Calculated properties

According to HSE06, B on Si's site with added H near the interface of pseudomorphic Si0.75Ge0.25 on Si(001) (at a depth of 7.5 Å in the Si from interface 1) (remark: one site in one model; not checked against measurements) has a binding energy (positive if bound) relative to interstitial H 6.8 Å into the Si (Fermi level at the VBM of Si0.75Ge0.25) of 0.87 eV, a binding energy (positive if bound) relative to interstitial H 6.8 Å into the Si (Fermi level at mid-gap of Si0.75Ge0.25) of 0.87 eV and a binding energy (positive if bound) relative to interstitial H 6.8 Å into the Si (Fermi level at the CBM of Si0.75Ge0.25) of 0.08 eV.